Within r2SCAN, C at the Si position in beta-Si3N4 [P6_3/m] (charge -2, C1 symmetry, local vibrational mode: the highest of 2 found about its light atoms, mainly a stretch of N-C, in a phonon gap) (remark: the defect has a further local mode, which wasn't calculated) is found to have a squared amplitude of the normalised mass-weighted eigenvector on one N atom at a distance of 1.53 Å from the defect C of 0.28, a mode kinetic energy fraction on the defect C of 0.13, a mode KE fraction on one nearby N of 0.06, a mode kinetic energy fraction on N at 1.51 Å from the defect C atom (higher value of 2 such neighbors) of 0.04 and a KE(N)/KE(mode) for N at 1.51 Å from defect C (lower ratio of 2 such atoms) of 0.04.
Within r2SCAN, a pair made of an interstitial H atom and an interstitial N atom in 4H-SiC (4H polytype, charge 0, Cs symmetry, local vibrational mode: the 6th highest of 8) (remark: may lie within the host's longitudinal optical band) is found to have a mode KE fraction on one C (1.09 Å from defect H) of 0.56, a mode kinetic energy fraction on the defect H of 0.17, a fraction of the mode's kinetic energy on a nearby Si atom (larger contribution of 2 such atoms) of 0.10 and a mode kinetic energy fraction on the smaller contributor of 2 nearby Si atoms of 0.10.
Within r2SCAN, a pair made of In at the Hf position and an interstitial H atom in monoclinic HfO2 [P2_1/c] (charge 0, C1 symmetry, local vibrational mode: the highest of 2, mainly a stretch of O-H) is found to have a mode kinetic energy fraction on the defect H of 0.94 and a squared amplitude of the normalised mass-weighted eigenvector on one O atom at a distance of 0.97 Å from the defect H of 0.06.
A pair made of substitutional Bi and substitutional C in c-Si (charge -1, Cs but nearly C3v symmetry, local vibrational mode: the highest of 2) was studied in r2SCAN, where its mode kinetic energy fraction on the defect C equals 0.81, its mode KE fraction on one Si at 1.88 Å from defect C (higher of 2 values) equals 0.09, its lesser of the fractional contributions to the mode kinetic energy from the 2 Si neighbours 1.88 Å away from the C of the defect equals 0.09 and its vibration angle of the defect's C atom from a ⟨110⟩ direction equals 0 °.
Within r2SCAN, an interstitial B atom in quartz (SiO2) [P3_221] (charge +3, C2 symmetry, local vibrational mode: the 2nd highest of 4, in a phonon gap) is found to have a KE(O)/KE(mode) for O at 1.51 Å from defect B (maximum over 3 such atoms) of 0.27, a squared amplitude of the normalised mass-weighted eigenvector on one O atom at a distance of 1.52 Å from the defect B of 0.27, a mode kinetic energy fraction on the defect B of 0.21, a fractional contribution to the mode's kinetic energy from the 2nd largest contributor of 3 oxygen atoms 1.51 Å from the defect's boron of 0.06, a proportion of the vibrational mode's kinetic energy carried by an O neighbour 1.51 Å away from the B of the defect (3rd greatest share of 3 such neighbours) of 0.06 and an inclination to the c axis of the motion of the boron atom in the defect of 90 °.